Formula; Symmetry; Theory; Remark; Highest phonon wavenumber at q = 0 (without LO–TO splitting) [cm^-1]
Sr2PdCu; R3m; DFT (PBEsol); without LO-TO splitting; 201